First-principles data

Compound  Space group  Functional  Calculated bandgap energy [eV]
Na1 Nb12 O33 Ta1  Amm2, No. 38  HSE06  3.09